Computed values

formula  space group  method  remark  result
inverse spinel magnesium ferrite  No. 74  r²SCAN+D4  in the model cell's axes, which needn't be the real crystal's  elastic constant C11 304 GPa; elastic constant C12 109 GPa; elastic constant C13 136 GPa; elastic constant C33 273 GPa; elastic constant C44 98.7 GPa; elastic constant C66 63.2 GPa
YNiAl2  Cmcm  r2SCAN  -  formation energy -0.69 eV per atom